[LDA] MgZrN₂ [#141] (remark: doubtful: it includes the strain energy of another functional's geometry): formation energy from the elements = -1.75 eV atom⁻¹
[AM05] TaNi₅ [#10]: atomic volume = 11.3 Å3/atom